Crystal  Space group  Case  Method  Atomic volume [A^3/atom]
In7PAs6  R3m  -2% uniaxial strain along [11-20]  HISS  27